Simulation summary

With r²SCAN+rVV10, we obtain for orthorhombic BiSbSe$_{3}$ (Pnma) a mean net atomic charge of Bi from Bader analysis of 1.13 e, a mean net atomic charge of Sb from Bader analysis of 1.01 e and a mean net atomic charge of Se from Bader analysis of -0.72 e.

Calculations on monoclinic ordered Hf$_{0.5}$Zr$_{0.5}$Si (P2$_{1}$/m) with r2SCAN yield a mean net atomic charge of Hf from Bader analysis of 1.36 e, a mean net atomic charge of Zr from Bader analysis of 1.35 e and a mean net atomic charge of Si from Bader analysis of -1.35 e.

Calculations on monoclinic MnInTiSe$_{3}$ (P2$_{1}$/m) with r2SCAN yield a mean net atomic charge of Mn from Bader analysis of 0.99 e, a mean net atomic charge of In from Bader analysis of 0.68 e, a mean net atomic charge of Ti from Bader analysis of 1.59 e and a mean net atomic charge of Se from Bader analysis of -1.08 e.

Calculations on cubic Sc$_{6}$Al$_{2}$CO (Fm-3m) with r2SCAN yield a mean net atomic charge of Sc from Bader analysis of 1.43 e, a mean net atomic charge of Al from Bader analysis of -2.27 e, a mean net atomic charge of C from Bader analysis of -2.42 e and a mean net atomic charge of O from Bader analysis of -1.58 e.

Calculations on rhombohedral ordered Pt$_{2}$Sn$_{0.5}$Si$_{0.5}$ (R-3m) with r2SCAN yield a mean net atomic charge of Pt from Bader analysis of -0.69 e, a mean net atomic charge of Sn from Bader analysis of 0.99 e and a mean net atomic charge of Si from Bader analysis of 1.78 e.

Calculations on trigonal LaScZn$_{2}$Al$_{2}$ (P-3m1) with r2SCAN yield a mean net atomic charge of La from Bader analysis of 1.34 e, a mean net atomic charge of Sc from Bader analysis of 1.44 e, a mean net atomic charge of Zn from Bader analysis of -1.50 e and a mean net atomic charge of Al from Bader analysis of 0.11 e.

Calculations on Y6RhCu5 (Cmmm) with r2SCAN yield a mean net atomic charge of Y from Bader analysis of 1.53 e, a mean net atomic charge of Rh from Bader analysis of -2.07 e and a mean net atomic charge of Cu from Bader analysis of -1.42 e.

Calculations on triclinic C$_{11}$H$_{10}$N$_{4}$O$_{3}$S$_{2}$ (P-1) with r²SCAN+rVV10 yield a mean net atomic charge of C from Bader analysis of 0.34 e, a mean net atomic charge of H from Bader analysis of 0.07 e, a mean net atomic charge of O from Bader analysis of -1.31 e, a mean net atomic charge of N from Bader analysis of -1.03 e and a mean net atomic charge of S from Bader analysis of 1.79 e.

With r2SCAN, we obtain for orthorhombic V$_{2}$RhPt$_{5}$ (Pbam) a mean net atomic charge of V from Bader analysis of 1.38 e, a mean net atomic charge of Rh from Bader analysis of -0.16 e and a mean net atomic charge of Pt from Bader analysis of -0.52 e.

Calculations on triclinic C$_{24}$H$_{30}$Cl$_{4}$N$_{4}$O$_{2}$ (P-1) with r²SCAN+rVV10 yield a mean net atomic charge of C from Bader analysis of 0.12 e, a mean net atomic charge of H from Bader analysis of 0.26 e, a mean net atomic charge of O from Bader analysis of -1.26 e, a mean net atomic charge of N from Bader analysis of -1.27 e and a mean net atomic charge of Cl from Bader analysis of -0.76 e.

With r²SCAN+rVV10, we obtain for tetragonal Cs$_{2}$Yb$_{2}$BiAs (P4mm) a mean net atomic charge of Cs from Bader analysis of 0.65 e, a mean net atomic charge of Yb from Bader analysis of 1.26 e, a mean net atomic charge of Bi from Bader analysis of -1.87 e and a mean net atomic charge of As from Bader analysis of -1.97 e.

Calculations on monoclinic CdCo$_{4}$O$_{8}$ (C2/m) with r²SCAN+U yield a mean net atomic charge of Cd from Bader analysis of 1.43 e, a mean net atomic charge of Co from Bader analysis of 1.59 e and a mean net atomic charge of O from Bader analysis of -0.97 e.

With r²SCAN+rVV10, we obtain for triclinic C$_{10}$H$_{17}$NO (P-1) a mean net atomic charge of C from Bader analysis of 0.06 e, a mean net atomic charge of H from Bader analysis of 0.05 e, a mean net atomic charge of O from Bader analysis of -0.80 e and a mean net atomic charge of N from Bader analysis of -0.71 e.

Calculations on HfZr2Ru3 (P4/mmm) with r2SCAN yield a mean net atomic charge of Hf from Bader analysis of 1.57 e, a mean net atomic charge of Zr from Bader analysis of 1.56 e and a mean net atomic charge of Ru from Bader analysis of -1.56 e.

Calculations on B19 Mg$_{0.5}$Cd$_{0.5}$ with r2SCAN yield a mean net atomic charge of Mg from Bader analysis of 1.47 e and a mean net atomic charge of Cd from Bader analysis of -1.47 e.

Calculations on tetragonal ZrPdCuSi$_{2}$ (I-4m2) with r2SCAN yield a mean net atomic charge of Zr from Bader analysis of 1.62 e, a mean net atomic charge of Pd from Bader analysis of -0.99 e, a mean net atomic charge of Cu from Bader analysis of -0.11 e and a mean net atomic charge of Si from Bader analysis of -0.26 e.

With r²SCAN+U, we obtain for FePaOsO6 (C2/c) a mean net atomic charge of Fe from Bader analysis of 1.55 e, a mean net atomic charge of Pa from Bader analysis of 2.94 e, a mean net atomic charge of Os from Bader analysis of 2.27 e and a mean net atomic charge of O from Bader analysis of -1.13 e.

With r2SCAN, we obtain for CaPdGe (Pnma) a mean net atomic charge of Ca from Bader analysis of 1.39 e, a mean net atomic charge of Pd from Bader analysis of -0.95 e and a mean net atomic charge of Ge from Bader analysis of -0.44 e.

Calculations on monoclinic Ba$_{2}$RhNpS$_{6}$ (C2/m) with r2SCAN yield a mean net atomic charge of Ba from Bader analysis of 1.54 e, a mean net atomic charge of Rh from Bader analysis of 0.62 e, a mean net atomic charge of Np from Bader analysis of 1.94 e and a mean net atomic charge of S from Bader analysis of -0.94 e.

Calculations on cubic ScTiRu$_{2}$ (Fm-3m) with r2SCAN yield a mean net atomic charge of Sc from Bader analysis of 1.48 e, a mean net atomic charge of Ti from Bader analysis of 1.40 e and a mean net atomic charge of Ru from Bader analysis of -1.44 e.

With r2SCAN, we obtain for LaTa4Ge2 (Cmmm) a mean net atomic charge of La from Bader analysis of 1.39 e, a mean net atomic charge of Ta from Bader analysis of 0.27 e and a mean net atomic charge of Ge from Bader analysis of -1.23 e.

With r2SCAN, we obtain for orthorhombic CaHf$_{4}$N$_{6}$ (Cmcm) a mean net atomic charge of Ca from Bader analysis of 1.50 e, a mean net atomic charge of Hf from Bader analysis of 2.36 e and a mean net atomic charge of N from Bader analysis of -1.82 e.

Calculations on orthorhombic dicalcium cuprate (Ca$_{2}$CuO$_{3}$) (Immm) with r2SCAN yield a mean net atomic charge of Ca from Bader analysis of 1.55 e, a mean net atomic charge of Cu from Bader analysis of 0.96 e and a mean net atomic charge of O from Bader analysis of -1.36 e.

With r²SCAN+U, we obtain for triclinic Ba$_{4}$ZnPu$_{3}$O$_{12}$ (P-1) a mean net atomic charge of Ba from Bader analysis of 1.59 e, a mean net atomic charge of Zn from Bader analysis of 1.35 e, a mean net atomic charge of Pu from Bader analysis of 2.48 e and a mean net atomic charge of O from Bader analysis of -1.26 e.